Calculated properties

Sc-decorated Σ13(431)/[1̄11] STGB in bcc-Mo, substitutional at Mo site, 0.99 solute atoms/nm² | r²SCAN | shortest Sc-Mo distance: 2.80 Å | Bader charge of the Sc solute: 1.45 e | expansion normal to the boundary, relative to the clean one: 0.02 Å
alpha-Al2O3 (R-3c), C on Al's site next to a vacancy of O, net spin 0 μB at charge +1 and 1 μB at charge 0, in a metastable form at charge +1 | r2SCAN + one-dimensional multiphonon theory with HSE06 coupling (remark: it has rearranged away from the named sites; one charge is never the lowest (negative U); other routes probably dominate; depends on where the coupling is taken; such values missed their lab check badly, and real capture can be far faster) | direct multiphonon capture cross-section at 300 K (electron capture at charge +1): 2.5e-20 cm²
hydrogen interstitial near the heterointerface of an amorphous La₂O₃ film on amorphous SiO₂, 4.2 Å deep in the amorphous SiO₂ measured from interface #1, number of bonds: 1 to O for charge +1 e, 1 to Si for charge -1 e | r²SCAN (remark: one site in one model; not converged with the cell's size; its depth differs with its charge; the same calculation in HSE06 missed its lab check) | effective correlation energy U (charge 0): -2.41 eV
amorphous mixed oxide of indium, gallium and zinc in the atomic proportions 4:1:1, O atom (bonded to 3 In and 1 Ga; 2.69 Å from the defect) at an O vacancy holding two H (charge 0; as two H on metals; the missing O was bonded to 3 In; nearest metals In at 2.1 Å, In at 2.2 Å, In at 2.2 Å, In at 3.0 Å and In at 3.4 Å) | HSE06 on r2SCAN geometries (remark: such values missed their lab check; a learned potential made the glass) | quadrupole coupling C_Q of ¹⁷O: -2.73 MHz
amorphous mixed oxide of indium, gallium and zinc in the atomic proportions 5:1:6, O atom (bonded to 1 In and 3 Zn; 2.89 Å from the defect) at an O vacancy holding one H (charge -1; as H on metal; the missing O was bonded to 1 In and 2 Zn; nearest metals Zn at 1.9 Å, Zn at 2.0 Å, In at 2.4 Å, In at 2.7 Å and Zn at 2.8 Å) | r²SCAN (remark: such values missed their lab check; a learned potential made the glass; metals trap two of the electrons, and in HSE06 such forms are almost never as stable as charge +1) | quadrupole coupling C_Q of ¹⁷O: -2.01 MHz | field-gradient asymmetry η: 0.82
CoAl (Pm-3m), in tension along [100], other stresses relaxed | r²SCAN (remark: run without spin, though a magnetic state lies lower at the highest stress; past the first instability in r2SCAN) | strain energy (at 42.5% tensile strain): 567.5 meV/atom | strain energy (at 45% tensile strain): 624.9 meV/atom | strain energy (at 47.5% tensile strain): 684.8 meV/atom | strain energy (at 50% tensile strain): 746.7 meV/atom | strain energy (at 52.5% tensile strain): 810.4 meV/atom | strain energy (at 55% tensile strain): 875.5 meV/atom
the reaction CoH(PF3)4* → Co(PF3)4* + H* on Co/Si-terminated CoSi(100) precovered with 6.4 Cl per nm², 1.56 nm² cell | r2SCAN+rVV10//rev-vdW-DF2 (remark: the same calculation in rev-vdW-DF2 missed its lab check on clean surfaces' barriers; the slab's lower magnetic state isn't used; the clean surface's value is doubtful) | energy of the transition state less that on the clean surface, both relative to the gas: 1.13 eV
beta-Ga2O3 (C2/m), Mg on Ga's site next to Mg on Ga's site, charge 0, spin 1, on the Ga site with 4 O at a mean 1.84 Å and the Ga site with 6 O at a mean 2.00 Å, about C1 symmetry, nucleus: O with 3 Ga at 1.86 to 2.00 Å, 2.48 Å from the atom with the most spin | HSE06 | net p spin on the atom (in its PAW sphere): 0.134 electrons
clean AlN(101̄0), Ta atom (in C8H24N4Ta; bonded to 4 N, and to N of the surface) of reacted Ta(NMe2)5 (split into C8H24N4Ta (on Al and N) and C2H6N (on Al)), areal coverage of 0.59 per square nanometer | r2SCAN ΔSCF on r2SCAN+rVV10 geometries (remark: its lab check passed, but had no case like this; its calibration, in a metal, may not carry over; other products may be lower; less sure, as electrons probably drifted into a level that the hole pulls down; less sure for a transition metal in a compound) | core-level Ta 4f7/2 binding energy (from the vacuum level of the adsorbate-free surface, calibrated to one measured line): 31.02 eV
2H-WSe₂:Cl (P63/mmc, [Cl] = 5.0×10²⁰ cm⁻³, 1.56% of Se sites), bulk layered material, ordered neutral dopants, lattice constants fixed at pristine r2SCAN+rVV10 values, SOC neglected | r2SCAN on r2SCAN+rVV10 geometries (remark: not checked against measurements; one dopant per cell can't show mixed charge states) | number of free electrons per dopant: 1
gaseous ZrF(NH2), name: amidofluorozirconium | G0W0@ωB97X-D3(BJ)//ωB97X-D3(BJ) (remark: not checked against measurements; a ground state's spin is unsure) | binding energy of occupied level 1 (counted from the highest, with levels of like energy grouped): 6.7 eV | binding energy of occupied level 2 (counted from the highest, with levels of like energy grouped): 7.0 eV | binding energy of occupied level 3 (counted from the highest, with levels of like energy grouped): 10.1 eV | binding energy of occupied level 4 (counted from the highest, with levels of like energy grouped): 12.9 eV | binding energy of occupied level 5 (counted from the highest, with levels of like energy grouped): 14.2 eV | binding energy of occupied level 6 (counted from the highest, with levels of like energy grouped): 14.6 eV
H_i defect in amorphous Sn-Zn oxide, cation ratio Sn:Zn = 1:2, structure 5, 154 atoms per cell, E_F = E_C, μ = ½E(H₂) | HISS (remark: a learned potential made the glass; the activation energy is too high, to judge by measurements on In-Ga-Zn oxides) | lowest formation energy plus long-range migration barrier (charge +1): 0.56 eV
gaseous CH3CO, name: acetyl radical | binary-encounter-Bethe (BEB) theory on G0W0 levels//ωB97X-D3(BJ) (remark: not checked against measurements) | electron-impact ionization rate coefficient (Maxwellian electrons, kT = 2 eV): 1.3e-16 m³/s | electron-impact ionization rate coefficient (Maxwellian electrons, kT = 3 eV): 9.5e-16 m³/s | electron-impact ionization rate coefficient (Maxwellian electrons, kT = 5 eV): 6.3e-15 m³/s | electron-impact ionization rate coefficient (Maxwellian electrons, kT = 10 eV): 3.6e-14 m³/s
ZnF₂(110) + 1 ZnF₂ unit, ligand transfer F* + Al(CH3)3 → CH3* + AlF(CH3)2, which hands CH3 to the added Zn atom (originally bonded to 5 F), 1.65 nm² surface cell | HSE06-D3(BJ)//r2SCAN+rVV10 (remark: not checked against measurements; a surface atom is also pulled from its site) | reaction energy (from the separated reactants to the separated products): -0.94 eV | reaction energy (from the separated reactants to the adsorbed products, before desorption): -2.93 eV | desorption energy of the gaseous product: 1.99 eV
Ti(0001) with 3.4 Br per nm² on its terrace, etch step *TiBr2 + *Br → TiBr3(g) (the Ti is an adatom, and takes Br from the terrace), 1.19 nm² cell | rev-vdW-DF2//r2SCAN+rVV10 (remark: not checked against measurements; a higher saddle may lie on the way; its electronic state is in doubt; r2SCAN+rVV10's magnetism here may be an artefact; the open-shell product is less sure) | overall barrier (largest rise from any state to a later one, desorption included): 5.36 eV
Si-O bond-breaking step in wet etching of SiO₂ (modeled by the Si(OH)₃-OSi(OH)₃ cluster) by liquid water, +6 explicit H2O, pure H2O, associative | ωB97M-V/SMD//B3LYP-D4 (remark: this method missed its lab check) | electronic energy of the reactant complex relative to the separated reactants: -79.1 kJ/mol | electronic energy of the first transition state relative to the separated reactants (Si-O forms): -34.0 kJ/mol | electronic energy of the first intermediate relative to the separated reactants (adduct): -37.9 kJ/mol | electronic energy of the second transition state relative to the separated reactants (H transfer): -15.5 kJ/mol | electronic energy of the second intermediate relative to the separated reactants (adduct): -18.0 kJ/mol | electronic energy of the third transition state relative to the separated reactants (H transfer): -11.2 kJ/mol